Q: What does HSE06 hybrid DFT give for CsK₂RbAu₂P₂ (space group Pm) (under biaxial strain of +2% in the (001) plane, other dimensions fixed)?
A: The theoretical smallest direct gap is 1.496 eV, the energy difference ΔE with respect to the unstrained lattice is 2.981 meV/atom and the mean in-plane stress σ_∥ (positive = tensile) is 0.715 GPa.

Task: estimate the PBEsol+DMFT result for Ta₃NbV₂N₆ (space group P6̄).
Answer: largest paramagnetic-state d-shell local moment at long times 0.161 μ_B, max. d-shell μ_inst 1.705 μ_B and quasiparticle mass renormalisation 1.206

Task: estimate the r2SCAN meta-GGA result for Ba₂LaTaS₆ (space group R3̄).
Answer: density ρ 4.804 g/cm^3, mean nearest-neighbour distance 2.627 Å, a-axis length 7.396 Å, lattice parameter c 17.23 Å and mean first-shell distance at the S site 2.445 Å

Task: estimate the PET-OMat-S (machine-learned potential) result for TaPt (space group P4/nmm) (remark: without LO-TO splitting).
Answer: highest Γ-point phonon frequency 186 cm^-1